DFT results

compound	space group	system	functional	electron effective mass m* [mₑ]
Al2B2PAs3	Cm	-	DFT (r2SCAN)	0.28
In2AlPAs2	Pm	-1% uniaxial strain along [001]	DFT (r2SCAN)	0.08
Mg$_2$Zn$_2$Se$_3$Te	P3m1, #156	-	DFT (PBEsol)	0.12
Pb$_5$CdSeTe$_5$	P3m1, #156	under biaxial strain of -0.8% in the (0001) plane	hybrid DFT (HSE06)	0.20
SrCF	C2/m, #12	under biaxial strain of -4.5% in the (001) plane	GLLB-SC	1.02
CdInGaGeN4	I-4	-1% uniaxial strain along [100]	DFT (r2SCAN)	0.11
LiAlSnPbO$_6$	R3, #146	-	SCAN	0.32
zinc selenate	I4$_1$/a, #88	-	vdW-DF3-opt2	0.35
Na$_2$H$_{16}$SO$_{12}$	P-1, #2	-	DFT (LDA)	0.52
Al$_6$SbAs$_5$	R3, #146	-	HLE17	0.16
Bi$_3$InS$_6$	R-3m, #166	ordered R-3m structure with 17% unlike-atom pairs	r2SCAN+D3(BJ)	0.24
SiGeS$_4$	I-4, #82	under biaxial strain of -2% in the (100) plane	DFT (LDA)	0.95